DFT results

| compound | space group | theory | result |
|---|---|---|---|
| half-Heusler ZrPtSn | - | DFT (r2SCAN) | lattice constant a 6.380 Å; density 10.36 g/cm³; mean distance to the nearest neighbour 2.763 Å; shortest distance from Zr to its first shell of neighbours 2.763 Å; longest distance from Zr to its first shell of neighbours 2.763 Å |
| CdSnAsSb | I2_12_12_1, #24 | DFT (r2SCAN) | lattice constant a 6.317 Å; lattice constant b 6.387 Å; lattice constant c 12.52 Å; density 5.624 g/cm³; mean distance to the nearest neighbour 2.703 Å; mean distance from Sb to its 4 nearest neighbours 2.806 Å |